Computed values

β-Si3N4(0001) surface with 6.0 NH2/nm² and 6.0 NH/nm², reaction N-H* + Sb(OEt)3 → N-Sb(OEt)2* + EtOH (first ligand exchange), 1.50 nm² surface cell by ωB97M-V//r²SCAN+rVV10 (remark: r2SCAN+rVV10 missed its lab check on barriers) -> barrier height referenced to the adsorbed state 0.98 eV, ΔE_TS with reactants at infinite separation as reference -0.09 eV, ΔE‡_rev (adsorbed products) 0.86 eV, maximum uphill energy along the full pathway through desorption, from any state to any later one 0.98 eV